DFT results

[r2SCAN meta-GGA] Yb2Ni3B6 (ytterbium nickel boride) (#65): ε1 at 633 nm = -6.1, ε″(633 nm) = 20
[r2SCAN meta-GGA] Y2Rh5Sb2 (yttrium rhodium antimonide) (#123): per-atom electron population of the occupied Sb(5p) states = 3.3, occupied Sb 5p band center relative to the Fermi level = -4.37 eV
[r²SCAN with spin–orbit coupling] C20H26Cl6N6O4Pu (#2): valence-band spin splitting = 0.00 meV, valence-band spin-splitting coefficient α = 0.00 eV Å, magnitude of the conduction-band spin splitting = 0.00 meV, CB spin-splitting coefficient α = 0.00 eV Å
[r²SCAN+rVV10] La5Sb2AsN (#123): intensity reflection coefficient at 450 nm = 32 %, intensity reflection coefficient at 550 nm = 34 %, intensity reflection coefficient at 633 nm = 31 %, intensity reflection coefficient at 650 nm = 29 %
[r2SCAN meta-GGA] Sr2Ir4SbAs3 (P-4m2): magnitude of CQ(Sb) = 233 MHz, position of the highest-frequency peak in the antimony NQR spectrum = 69.8 MHz
[r²SCAN+U] Na2LiNiF6 (sodium lithium nickel fluoride) (#139): volume = 10.9 Å3/atom
[r2SCAN meta-GGA] Sc-Ag-Zn-Ga compound Sc4AgZn2Ga (#166): electric field gradient Vzz at Ga = -0.54 ×10²¹ V/m², gallium electric field gradient (EFG) asymmetry parameter = 0.00, magnitude of CQ(Ga) = 2.24 MHz, position of the highest-frequency peak in the gallium NQR spectrum = 1.12 MHz
[r²SCAN+rVV10] Pr2USe5 (praseodymium uranium selenide) (#62): bulk modulus B = 68 GPa
[r²SCAN+rVV10] C20H20N4 (#2): distance between the nearest carbon and hydrogen atoms = 1.08 Å, distance between the nearest carbon and nitrogen atoms = 1.16 Å, shortest C–C bond length = 1.38 Å
[r2SCAN meta-GGA] LiCu3Br4 (lithium copper bromide) (#121): Bader partial charge averaged over Li sites = 0.90 e, Bader partial charge averaged over Cu sites = 0.53 e, Bader partial charge averaged over Br sites = -0.62 e
[r²SCAN+U] NaCeIn2I6 (sodium cerium indium iodide) (#146): DOS effective mass md* of the conduction band = 21 m0, effective density of states in the conduction band at 300 K = 2.4e+21 per cm³, energy offset of the next same-spin conduction band = 0.00 eV, absolute energy difference between the majority- and minority-spin conduction band edges = 0.89 eV, mh* = 1.6 m0, mh* (DOS) = 1.7 m0
[r2SCAN meta-GGA] LaAu2ZnAl2 (P-3m1): distance between the nearest gold and aluminum atoms = 2.55 Å, distance between the nearest zinc and aluminum atoms = 2.84 Å, distance between the nearest lanthanum and gold atoms = 3.30 Å
[r2SCAN meta-GGA] Sc-Zr-Al compound ScZr2Al6 (#191): bare Drude plasma energy = 4.35 eV, minimum Drude plasma frequency over polarization directions = 2.70 eV, lowest bulk plasmon energy = 16.18 eV, total solar absorptance of an opaque surface = 46 %, VLT (10 nm film) = 27 %, hyperbolic spectral bandwidth Δ(ħω) = 0.00 eV
[r2SCAN meta-GGA] CuTeSe (#198): volume = 21.8 Å3/atom
[r²SCAN+U] CaLaCrTaO6 (#7): mean Bader basin volume V_Bader of Ca = 11.9 Å3, mean Bader basin volume V_Bader of La = 17.9 Å3, mean Bader basin volume V_Bader of Cr = 10.1 Å3, mean Bader basin volume V_Bader of Ta = 8.9 Å3, mean Bader basin volume V_Bader of O = 13.3 Å3
[r2SCAN meta-GGA] IrV2Te6 (iridium vanadium telluride) (#12): Bader partial charge averaged over Ir sites = -0.31 e, Bader partial charge averaged over V sites = 1.10 e, Bader partial charge averaged over Te sites = -0.32 e
[r²SCAN+rVV10] Rb3Pb2NpSe6 (rubidium lead neptunium selenide) (#12): total magnetic moment per atom = 0.18 Bohr magnetons per atom
[r²SCAN+U] NiCr2O4 (nickel chromium oxide) (#141): valence band effective density of states Nv at 300 K = 5.4e+19 per cm³, ΔE to next VB (same spin) = 0.35 eV, E_VBM − E_VBM(opposite spin) = 0.44 eV
[r2SCAN meta-GGA] MoFeGaC (P-3m1): mean Bader basin volume V_Bader of Mo = 13.6 Å3, mean Bader basin volume V_Bader of Fe = 9.9 Å3, mean Bader basin volume V_Bader of Ga = 15.4 Å3, mean Bader basin volume V_Bader of C = 8.9 Å3
[r2SCAN meta-GGA] Hg2Sb2O7 (#227): energy separation ΔE to the next valence band = 0.00 eV
[r²SCAN+rVV10] MnSb4SeS6 (C2/m): distance between the nearest manganese and sulfur atoms = 2.45 Å, distance between the nearest antimony and sulfur atoms = 2.49 Å, distance between the nearest antimony and selenium atoms = 2.81 Å
[r2SCAN meta-GGA] Y2MnSi2 (yttrium manganese silicide) (#12): largest magnetic moment from the spin density integrated over an atomic sphere = 3.47 Bohr magnetons
[r2SCAN meta-GGA] Sc-Mo-Ru compound Sc4MoRu5 (#123): DOS at EF = 0.54 per eV per atom
[r2SCAN meta-GGA] Pd3Tl2S2 (R-3m): per-atom electron population of the occupied S(3p) states = 4.5, occupied S 3p band center relative to the Fermi level = -3.65 eV